## monoclinic ZrO2 (P21/c), N on O's site next to Nb on Zr's site, charge +1, spin 1/2, on the O site with 3 Zr at a mean 2.09 Å, about C1 symmetry, nucleus: Zr with 6 O at 2.03 to 2.27 Å and 1 N at 2.25 Å, 2.25 Å from the atom with the most spin
DD-PBE0 on HSE06 geometries results
remark: this charge is never the stable one
spin-up minus spin-down electron count in the atom's Voronoi cell: -0.007 electrons

## HfZrO4 (Pc), Y on Hf's site, polar orthorhombic phase, Hf and Zr in alternate (001) planes, charge +1, spin 1, about C1 symmetry, nucleus: Hf with 7 O at 2.01 to 2.20 Å, 2.2 Å from the atom with the most spin
PBEsol on HSE06 geometries results
remark: a lower, rearranged state exists; the defect's images may have set the spin's place
spin-up minus spin-down electron count in the atom's Voronoi cell: -0.015 electrons

## beta-Si3N4 (P63/m), Hf on Si's site next to Mg on Si's site, charge -1, spin 1/2, about Cs symmetry, nucleus: Si with 4 N at 1.73 to 1.75 Å, 3.23 Å from the atom with the most spin, mean of 2 alike
HSE06 results
spin-up minus spin-down electron count in the atom's Voronoi cell: -0.001 electrons
net p-electron spin within the atom's projector augmented-wave sphere: -0.001 electrons

## rutile germanium dioxide, point defect Ru_Ge, charge +1, spin 3/2, about D2h symmetry, nucleus: Ru with 6 O at 1.91 to 1.94 Å, part of the defect and with the most spin
r2SCAN on HSE06 geometries results
spin-up minus spin-down electron count in the atom's Voronoi cell: 1.992 electrons

## monoclinic hafnium oxide, point defect Lu_Hf, charge +1, spin 1, about C1 symmetry, nucleus: Hf with 7 O at 2.04 to 2.23 Å, 2.14 Å from the atom with the most spin
r2SCAN on HSE06 geometries results
remark: a lower, rearranged state exists
spin-up minus spin-down electron count in the atom's Voronoi cell: -0.015 electrons

## 3C-SiC (F-43m), Ni on Si's site, 3C polytype, charge +1, spin 1/2, about C3v symmetry, nucleus: Si with 4 C at 1.88 to 1.89 Å, 3.07 Å from the atom with the most spin, mean of 3 alike
DD-PBE0 on HSE06 geometries results
spin-up minus spin-down electron count in the atom's Voronoi cell: 0.008 electrons

## ZB indium phosphide, Si_In-O_P pair, charge +1, spin 1/2, about Cs symmetry, nucleus: In with 4 P at 2.55 to 2.59 Å, 4.19 Å from the atom with the most spin, mean of 2 alike
r2SCAN on HSE06 geometries results
remark: this charge is never the stable one
spin-up minus spin-down electron count in the atom's Voronoi cell: 0.007 electrons

## wurtzite aluminum nitride (P6_3mc, #186), V_Al-Sc_Al pair, charge -1, spin 1, about Cs symmetry, nucleus: Sc with 5 N at 1.96 to 2.73 Å, part of the defect, 4.32 Å from the atom with the most spin
DD-PBE0 on HSE06 geometries results
spin-up minus spin-down electron count in the atom's Voronoi cell: 0.004 electrons

## diamond cubic Si (Fd-3m), Au on Si's site next to interstitial vanadium (V, which isn't a vacancy), charge 0, spin 1, about C3v symmetry, nucleus: Si with 3 Si at 2.32 to 2.33 Å and 1 Au at 2.34 Å, 4.92 Å from the atom with the most spin
DD-PBE0 on HSE06 geometries results
spin-up minus spin-down electron count in the atom's Voronoi cell: -0.088 electrons

## wurtzite zinc oxide, point defect Cr_Zn, charge +1, spin 3/2, about Cs symmetry, nucleus: Cr with 4 O at 1.88 to 1.92 Å, part of the defect and with the most spin
DD-PBE0 on HSE06 geometries results
spin-up minus spin-down electron count in the atom's Voronoi cell: 2.774 electrons

## zinc-blende gallium arsenide, point defect Ag_Ga, charge -1, spin 1/2, about C1 symmetry, nucleus: Ga with 4 As at 2.42 to 2.46 Å, 2.42 Å from the atom with the most spin
DD-PBE0 on HSE06 geometries results
remark: sensitive to the k-mesh
spin-up minus spin-down electron count in the atom's Voronoi cell: 0.004 electrons

## rutile TiO2 (P42/mnm), Mg on Ti's site next to a vacancy of O, charge -1, spin 1/2, about C1 symmetry, nucleus: Ti with 6 O at 1.91 to 2.03 Å, 3.53 Å from the atom with the most spin, mean of 2 alike
DD-PBE0 on HSE06 geometries results
spin-up minus spin-down electron count in the atom's Voronoi cell: 0.020 electrons

## sinoite (disilicon dinitride oxide), point defect Mn_Si, charge -2, spin 5/2, about C1 symmetry, nucleus: Si with 1 O at 1.64 Å and 3 N at 1.64 to 1.75 Å, 3.21 Å from the atom with the most spin
r2SCAN on HSE06 geometries results
spin-up minus spin-down electron count in the atom's Voronoi cell: 0.014 electrons

## hafnon (hafnium silicate), La_Hf-La_Hf pair, charge -1, spin 1/2, about C2h symmetry, nucleus: Si with 4 O at 1.60 to 1.61 Å, 1.61 Å from the atom with the most spin, mean of 2 alike
DD-PBE0 on HSE06 geometries results
spin-up minus spin-down electron count in the atom's Voronoi cell: -0.009 electrons

## hexagonal lanthanum oxide (P-3m1, #164), V_O-Si_La pair, charge 0, spin 1/2, on the O site with 4 La at a mean 2.39 Å, about Cs symmetry, nucleus: La with 7 O at 2.33 to 2.77 Å, 3.85 Å from the atom with the most spin, mean of 2 alike
DD-PBE0 on HSE06 geometries results
remark: this charge is never the stable one
spin-up minus spin-down electron count in the atom's Voronoi cell: 0.005 electrons

## rock-salt magnesium oxide, V_O-Ti_Mg pair, charge +1, spin 1/2, about C2v symmetry, nucleus: Ti with 5 O at 2.01 to 2.13 Å, part of the defect and with the most spin
PBEsol on HSE06 geometries results
spin-up minus spin-down electron count in the atom's Voronoi cell: 0.863 electrons

## zinc-blende gallium phosphide, point defect Au_Ga, charge +1, spin 3/2, about Td symmetry, nucleus: Ga with 4 P at 2.36 Å, 9.44 Å from the atom with the most spin, mean of 4 alike
HSE06 results
remark: the ground state is unsure
spin-up minus spin-down electron count in the atom's Voronoi cell: 0.000 electrons

## rutile tin dioxide, V_Sn-Sb_Sn pair, charge -2, spin 1/2, about C1 symmetry, nucleus: Sn with 6 O at 1.93 to 2.12 Å, 2.09 Å from the atom with the most spin
r2SCAN on HSE06 geometries results
remark: not fully relaxed
spin-up minus spin-down electron count in the atom's Voronoi cell: -0.006 electrons

## cubic Y2O3 (Ia-3), Al on Y's site next to a vacancy of O, charge -1, spin 1/2, on the Y site with 6 O at a mean 2.28 Å, about C1 symmetry, nucleus: O with 1 Al at 1.80 Å and 3 Y at 2.30 to 2.39 Å, 4.39 Å from the atom with the most spin
r2SCAN on HSE06 geometries results
spin-up minus spin-down electron count in the atom's Voronoi cell: 0.026 electrons

## diamond-cubic germanium, point defect Cr_Ge, at the measured lattice, charge -1, spin 3/2, about C3v symmetry, nucleus: Ge with 4 Ge at 2.43 to 2.45 Å, 6.12 Å from the atom with the most spin, mean of 3 alike
HSE06 results
remark: may be spin-contaminated; sensitive to the k-mesh
spin-up minus spin-down electron count in the atom's Voronoi cell: 0.004 electrons
s-orbital spin population in the atom's PAW sphere: 0.002 electrons
net p-electron spin within the atom's projector augmented-wave sphere: 0.001 electrons